Calculated properties

Within HSE06 on r²SCAN geometries, Sc-doped InGaZnO4 (R3m, 11.1% of In sites substituted, 1.4×10²¹ cm⁻³) (layered Ga/Zn ordering, periodically repeated neutral impurities, r2SCAN lattice of the pure host crystal, spin-orbit coupling not included) (remark: not checked against measurements) is found to have a shift of the valence band edge on doping (aligned at the host's cores) of 0.002 eV, a spectral weight kept by the valence band edge of 99 %, a share of the valence band edge on Sc of 0.1 %, a shift of the conduction band edge on doping (aligned at the host's cores) of 0.126 eV, a spectral weight kept by the conduction band edge of 98 % and a share of the conduction band edge on Sc of 0.8 %.
a bilayer of α-In2Se3-type In2Te3 (fourfold side down) midway between AbBcA BcCaB and AbBcA CaAbC stacking (stacking sequence read from the bottom up, capital letters denote anions) was studied in r²SCAN+rVV10 (remark: not checked against measurements; rough, as the gap is nearly or fully closed; a layer's own planes slip at some shifts, so it may keep its form only by symmetry), where its energy relative to AbBcA BcCaB stacking equals 28.86 meV per unit cell, its interlayer spacing between the facing atomic planes equals 3.480 Å and its electrostatic potential step (vacuum above minus below) equals -1853.4 mV.